{"formula": "MgCd3S4", "sg": "Pmn21", "xc": "HSE06 hybrid DFT", "calculated least direct gap [eV]": 2.74, "calculated band gap with spin-orbit coupling [eV]": 2.72, "density [g/cm³]": 4.11, "energy above competing phases [meV/atom]": 4}
{"formula": "BaMnRuP2", "sg": "P4/nmm", "xc": "r2SCAN meta-GGA", "surface energy of the lowest termination of the easiest face [J/m²]": 0.71, "work function of the lowest termination of the easiest face [eV]": 1.11}
{"formula": "BaTe4O9", "sg": "C2/c", "xc": "HSE06 hybrid DFT", "formation energy [eV/atom]": -1.32}
{"formula": "LiMnI3", "sg": "C2/m", "xc": "r2SCAN+U+rVV10", "barrier to sliding [meV/Å²]": 2.71}
{"formula": "Ag2Te2S", "sg": "C2/m", "case": "(001) slab", "xc": "r2SCAN meta-GGA", "remark": "on (001), O next to Ag and Te, H to S", "barrier to splitting adsorbed H2O in r2SCAN [eV]": 1.20, "transition-state energy for splitting H2O in r2SCAN [eV]": 0.945}
{"formula": "Zn8MoTe7O32", "sg": "C2", "xc": "r2SCANh", "volume [Å³/atom]": 11.0}
{"formula": "YIn31Se32S16", "sg": "Cm", "xc": "HSEsol", "net magnetic moment [μB/atom]": 0.00}
{"formula": "ilmenite-type NiMnO3", "xc": "r2SCAN, with faces that a learned potential relaxed and DFT didn't", "formation energy of a 5 nm particle, from slabs that a learned potential relaxed and DFT didn't [eV per atom]": -1.630}
{"formula": "Y2Te5", "sg": "Cmcm", "xc": "r2SCAN+rVV10", "shear modulus [GPa]": 26, "Young's modulus [GPa]": 66}
{"formula": "BaAl2Ti2O8", "sg": "P-3", "xc": "r2SCAN meta-GGA", "depth of the self-trapped electron's level [eV]": 2.38, "electron self-trapping energy [eV]": 1.12}
{"formula": "Ba4SrSn11O16", "sg": "Pm", "case": "(100) slab", "xc": "r2SCAN meta-GGA", "surface energy [J/m2]": 0.42}
{"formula": "LiNdBi", "sg": "Pnma", "case": "(111) slab", "xc": "r2SCAN+rVV10", "surface energy [J/m2]": 0.92}
{"formula": "Pd5Se8", "sg": "P-1", "xc": "r2SCAN meta-GGA", "volume [Å³/atom]": 25.0}
{"formula": "SnTaO3", "sg": "C2", "xc": "r2SCAN meta-GGA", "bulk modulus [GPa]": 72}
{"formula": "NaYI4", "sg": "P2/m", "xc": "HSE06 hybrid DFT", "calculated least direct gap [eV]": 3.36}
{"formula": "Al2GeTe", "sg": "I-42d", "case": "Mg on the Al site", "xc": "r2SCAN+rVV10, against HSE06's band edges", "defect's acceptor level, above the valence-band top [eV]": 0.28, "defect's deepest level, from the nearer band edge [eV]": 0.28}
{"formula": "Zn8Ti7NbF48", "sg": "R-3", "xc": "r2SCAN0", "volume [Å³/atom]": 13.2}
{"formula": "UPtZn", "sg": "Pnma", "xc": "r2SCAN meta-GGA", "remark": "the magnetic order is undecided", "net magnetic moment [μB/atom]": 0.00}
{"formula": "LiNi3Ga4", "sg": "R-3m", "case": "(0001) surface", "xc": "r2SCAN meta-GGA", "adsorption energy of whole NH3 in r2SCAN [eV]": -0.72}
{"formula": "NaSrP", "sg": "P-62m", "case": "(11-21) slab", "xc": "r2SCAN meta-GGA", "remark": "may be polar", "surface energy [J/m2]": 0.73}
{"formula": "MgV4O10", "sg": "P-1", "case": "(01-1) surface", "xc": "r2SCAN+U", "adsorption energy of H2O on a metal or metalloid ion [eV]": -1.16, "adsorption energy of CO on a metal or metalloid ion [eV]": -0.50, "adsorption energy of CO on a metal or metalloid ion less that of H2O [eV]": 0.65}
{"formula": "Sr16Sc7TiW8O48", "sg": "P-1", "xc": "r2SCAN+U", "volume [Å³/atom]": 12.9}
{"formula": "Ti2AgSi2", "sg": "P4/mbm", "xc": "r2SCAN meta-GGA", "calculated band gap [eV]": 0.00}
{"formula": "HfMoN", "sg": "P4/nmm", "xc": "r2SCAN+rVV10", "formation energy [eV/atom]": -1.33}
{"formula": "ReCd11As24", "sg": "P2", "xc": "r2SCAN+rVV10", "volume [Å³/atom]": 24.4}
{"formula": "Mg17Al11Sn", "sg": "Cm", "case": "(110) slab", "xc": "r2SCAN meta-GGA", "adsorption energy of whole NH3 in r2SCAN [eV]": -0.91}
{"formula": "CuMo2O7", "sg": "P2/c", "case": "(111) surface", "xc": "r2SCAN meta-GGA", "adsorption energy of H on an anion [eV]": -1.33}
{"formula": "Ni3Se8", "sg": "R-3", "case": "(01-12) slab", "xc": "r2SCAN+rVV10", "work function [eV]": 5.35}
{"formula": "Ca2AgGa7", "sg": "P-4m2", "xc": "r2SCAN meta-GGA", "volume [Å³/atom]": 19.8}
{"formula": "BiGa8V7O24", "sg": "P-3m1", "xc": "r2SCAN+U", "remark": "the magnetic order is undecided", "largest atomic moment [μB]": 1.62, "magnetisation [T]": 0.38, "lead of parallel spins over the best other order [meV per magnetic atom]": 0.0}
{"formula": "ScAl3C3", "sg": "P63/mmc", "xc": "r2SCAN meta-GGA", "density [g/cm³]": 3.32, "energy above competing phases [meV/atom]": -83, "cohesive energy [eV/atom]": 5.87}
{"formula": "zinc-blende CdSe", "sg": "F-43m", "case": "interstitial Cd", "xc": "a hydrogen-like model (on r2SCAN's band mass)", "remark": "a hydrogen-like estimate", "defect's donor level, below the conduction-band bottom [eV]": 0.02, "defect's deepest level, from the nearer band edge [eV]": 0.06}